Simulation summary

We ran r2SCAN+rVV10+SOC on a sheet of 14H-lead iodide in P3m1 (2-layer slab) and found that its ionization energy is 6.34 eV.

When potassium hydrosulfide(11$\bar{2}$0) in R3m (7.4 Å thick layer) is calculated with DFT-LDA, the ionization energy is 4.95 eV.

When Ba1 C1 I1 N1 O1(001) in Pnma (5.9 Å thick layer) is calculated with HSE12s, the ionization energy is 7.19 eV.

When a (110) slab of perite (PbBiO$_{2}$Cl) (15.3 Å thick layer) is calculated with LAK, the ionization energy is 5.53 eV.

We ran HSE06 hybrid DFT on the (010) surface of ScIn2GaN4 in C2/m (6.4 Å film) and found that its ionization energy is 4.99 eV.

When Ag1 S1 Se1 Y1(001) in P2$_{1}$ (13.0 Å thick layer) is calculated with r2SCAN meta-GGA, the ionization energy is 6.26 eV.

We ran TASK on magnesium sulfate(100) in I4$_{1}$/amd (9.9 Å thick layer) and found that its ionization energy is 8.23 eV.

We ran HSE06 hybrid DFT on a (100) slab of MgZn$_{3}$O$_{4}$ (magnesium zinc oxide) in C2/m (11.0 Å thick layer) and found that its ionization energy is 6.81 eV.

When the (010) surface of MgZn2S3 in Imm2 (17.4 Å film) is calculated with DFT-LDA, the ionization energy is 6.65 eV.

When a (010) slab of Hf-Ni-Ga-Bi compound Hf$_{2}$Ni$_{2}$GaBi in I$\bar{4}$2d (8.5 Å thick layer) is calculated with r2SCAN+rVV10, the ionization energy is 4.12 eV.

We ran TASK on a sheet of HfSnS$_{4}$ (hafnium tin sulfide) in Pmc2$_{1}$ (3-layer slab) and found that its ionization energy is 7.08 eV.

We ran vdW-DF2 on the (001) surface of SnO2 in Pnma (16.9 Å film) and found that its ionization energy is 8.24 eV. In the lab, SnO2 (P42/mnm) shows an ionisation energy of 7.9 eV (valence band maximum relative to vacuum).

When As4 Ga2 In3 Sb1(11$\bar{2}$0) in R3m (6.4 Å thick layer) is calculated with HSE06 hybrid DFT, the ionization energy is 5.28 eV.

We ran DFT (PBEsol) on the (10-10) surface of SrSiV2O8 in P-3 (9.2 Å film) and found that its ionization energy is 8.35 eV.

When the (11-20) surface of In2Al2N3P in P3m1 (5.1 Å film) is calculated with DFT (PBEsol), the ionization energy is 5.08 eV.

When Ge$_{\mathrm{Si}}$ in a sheet of silicon phosphide (1 of 32 replaced) is calculated with HSEsol, the ionization energy is 6.48 eV.

When a sheet of Hf$_{3}$TiSe$_{8}$ (hafnium titanium selenide) in R$\bar{3}$m (1 layer thick) is calculated with r2SCAN+D3(BJ), the ionization energy is 5.75 eV.

We ran r2SCAN+D3(BJ) on a sheet of ScSe2 in P-1 (1 layer) and found that its ionization energy is 6.35 eV.

We ran r2SCAN meta-GGA on Hf2 La2 O5 Se2(101) in I4/mmm (12.0 Å thick layer) and found that its ionization energy is 4.10 eV.

When a (010) film of Li$_{2}$TlCl$_{3}$ (lithium thallium chloride) (roughly 8 angstroms thick, using the ordered phase's crystallographic axes) is calculated with DFT (PBEsol), the ionization energy is 6.15 eV.

When spinel manganese dioxide(001) (4.0 Å thick layer) is calculated with HSE06 hybrid DFT (remark: not the ground state), the ionization energy is 7.04 eV.

We ran HSE06 hybrid DFT on the (100) surface of Ga3N2P in Imm2 (6.8 Å film) and found that its ionization energy is 6.03 eV.

We ran r2SCAN+rVV10 on a sheet of F2 O6 P2 Te1 in P$\bar{3}$ (2-layer slab) and found that its ionization energy is 7.52 eV.

When In1 Sb3 Se6(010) in P2$_{1}$/m (6.1 Å thick layer) is calculated with N12, the ionization energy is 4.36 eV.